DFT results

Compound & Space group & Theory & Imaginary part of the interband dielectric function at 3 eV & Imaginary part of the interband dielectric function at 5 eV \\
\hline
CaNiAl$_{3}$ & I4mm & r2SCAN & 14 & 6.0 \\